Calculated properties

Cr5Te8 (P-3m1), -1% biaxial strain in the (0001) plane by GGA-PBE → strain along the (0001) plane normal 1.160 %
TaTi₄C₅ (R-3m, #166), +1.5% equibiaxial strain in (0001) by GGA-PBEsol → strain along the (0001) plane normal -0.868 %
In2BAs3 (P3m1), +3% biaxial strain in the (0001) plane by GGA-PBE → strain along the (0001) plane normal -1.451 %
WMo₂ReS₈ (P3m1, #156), +2% equibiaxial strain in (0001) by PBE+D3(BJ) → strain along the (0001) plane normal -0.854 %